| Compound | Symmetry | Method | B$_0$ [GPa] | measured |
|---|---|---|---|---|
| Rh2GaAs | Pmn21 | r²SCAN+rVV10 | 175 | - |
| Mo2GaB2 | Pmmn | PBEsol | 257 | - |
| Si$_3$N$_4$ (trisilicon tetranitride) | C2/m, No. 12 | r2SCAN | 167 | Si3N4 (β, P63/m): bulk modulus 236 GPa |
| LiGeSeS | C2/m, No. 12 | r²SCAN+D4 | 27 | - |